Calculated properties

Within vdW-DF3-opt2, a neutral C-site vacancy in ordered Zr2CSi0.5Sn0.5 in P-6m2 (32-atom host supercell, chemical potentials taken from the elemental phases) (remark: doubtful: it includes the strain energy of another functional's geometry) is found to have a formation enthalpy of 3.21 eV.
Sn substituting for As in BiAsSe in Pnma (1 in 8) was studied in r²SCAN, where its energy of substitution equals 0.44 eV.
A neutral Mg-site vacancy (site 4 of 7) in Mg14NiSn in Amm2 (32 atoms per supercell) was studied in WC, where its electronic density of states near the Fermi level (within about 0.4 eV) equals 0.404 states/eV per atom.
AlBNSb in P3m1 was studied in r²SCAN, where its unit-cell edge length a equals 3.411 Å, its lattice parameter c equals 5.762 Å, its theoretical density equals 4.964 g/cm3, its mean distance to the closest neighbouring atom equals 1.858 Å and its mean Sb–neighbor distance (3 nearest neighbors) equals 2.224 Å.
Substitutional Pb on the Au site in α-TiAu (1 out of 16) was studied in PBEsol (remark: doubtful: the average over energy may be far from the value at the Fermi level itself, and can even change the other way), where its electronic density of states near the Fermi level (within about 0.4 eV) equals 0.596 states/eV per atom.
Within HSE06, ordered Cs0.5Li0.5Cl in P4/nmm is found to have a calculated largest energy gap near the Fermi level of 6.503 eV and a calculated E_LUMO − E_HOMO of 6.503 eV.
Within PET-MAD-S 1.6+D3(BJ) (machine-learned potential), Fr3KBr2Cl2 in Cmmm is found to have an E_form of -2.10 eV atom⁻¹.
Within PBEsol, Cs2K4IBr5 in Cmmm is found to have an atomic volume of 41.7 Å³ per atom.
YTi3O6 in R3 was studied in MACE-MPA-0 (machine-learned potential), where its GH equals 47.57 GPa, its isotropic Young's modulus in the Voigt–Reuss–Hill (VRH) scheme equals 131.4 GPa, its highest zone-center phonon frequency of the computed cell equals 492.2 cm^-1, its enthalpy of mixing ΔH_mix from the R-3c end members Ti2O3 and Y2O3 equals 53.63 meV per atom, its ν_VRH equals 0.381 and its vL (polycrystal) equals 7.210 km s⁻¹.
ordered Ba0.5Sr0.25Ca0.25 in R3m was studied in SevenNet-l3i5 (machine-learned potential) (remark: without LO-TO splitting), where its highest optical phonon frequency at Γ equals 101 cm^-1.
A two-dimensional crystal of YFBr2 in P63/mmc (1-layer-thick film) was studied in N12, where its conduction band minimum below the vacuum level equals 3.38 eV.
Within mBEEF, substitutional Ag on the Pd site in Pd2Sn3 in P63/mmc (1 out of 12) (remark: doubtful: it includes the strain energy of another functional's geometry) is found to have an energy of substitution of 1.43 eV.